Calculations on PbGaAlS4 [P4/nbm] with DFT-HSE06 yield a lowest optical phonon at the zone centre (negative if imaginary) of 19.23 cm⁻¹.
Calculations on KHCl2 [R-3m] (on the lattice of TlHCl2) with DFT-r2SCAN yield a lowest optical phonon at the zone centre (negative if imaginary) of 60.09 cm⁻¹, a mean electronic relative permittivity of 2.000, a long-wavelength refractive index (mean over directions) of 1.414 and a birefringence (extraordinary less ordinary index) of 0.171.
With DFT-PBEsol, we obtain for Zn4SnS5 [I4/mmm] a lowest optical phonon at the zone centre (negative if imaginary) of -74.80 cm⁻¹.
With DFT-PBEsol, we obtain for In3GaAsPSb2 [Cm] (-0.5% biaxial strain in the (001) plane) a lowest optical phonon at the zone centre (negative if imaginary) of 33.70 cm⁻¹.
Calculations on CrNi5 [Cmmm] (on the lattice of WNi5) with MACE-MPA-0 (machine-learned potential) yield a lowest optical phonon at the zone centre (negative if imaginary) of 146.7 cm⁻¹.
Calculations on PbSnS2 [R3m] with DFT-PBEsol yield a lowest optical phonon at the zone centre (negative if imaginary) of 50.76 cm⁻¹.
With DFT-HSE06, we obtain for TaWNiCu [Pmmm] a lowest optical phonon at the zone centre (negative if imaginary) of 83.19 cm⁻¹.
Calculations on tin triphosphide [Pmm2] with DFT-HSE06 yield a lowest optical phonon at the zone centre (negative if imaginary) of -219.1 cm⁻¹.